Calculated properties

r2SCAN+rVV10 gives AgRbBr4 [P21/c] a density of 4.42 g/cc, an energy relative to the most stable decomposition products of 58 meV atom⁻¹ and a crystal binding energy relative to isolated atoms of 2.47 eV per atom. DFT (r2SCAN) predicts that orthorhombic CrVO4 [Cmcm] has a density of 4.04 g/cc, an energy relative to the most stable decomposition products of -4 meV atom⁻¹ and a crystal binding energy relative to isolated atoms of 5.75 eV per atom.